DFT results

compound, system, theory, remark, vacuum level (VL) offset of the +P face with respect to the −P face [eV]
"free-standing HfO2 slab (parent phase: polar orthorhombic Pca21, orientation: (001), cation layers: 6)", "polar direction [001], H2O taken up on top and bottom (3 each per 26 Å² cell), faces identified by the polarization of the freshly cut slab", HSE06 on r2SCAN+rVV10 geometries, "not checked against measurements; the film left that phase as it relaxed, and what it became depends on the search; some molecules are loosely bound and turn easily; sensitive to the arrangement of H", 0.89
"free-standing ZrO2 slab (parent phase: polar orthorhombic Pca21, orientation: (111), cation layers: 5)", "polar c axis, coverage of 4 H2O per 46 Å² on each face", LDA on r2SCAN+rVV10 geometries, not checked against measurements; some molecules are loosely bound and turn easily; sensitive to the arrangement of H, -1.10
"free-standing Hf0.5Zr0.5O2 slab (parent phase: polar orthorhombic Pca21, orientation: (100), cation layers: 6)", "+3% in-plane biaxial strain, no adsorbates, polar axis along [001], Hf and Zr on alternating planes", LDA on r2SCAN+rVV10 geometries, not checked against measurements; it may have no barrier to the lower form; only metastable, -0.43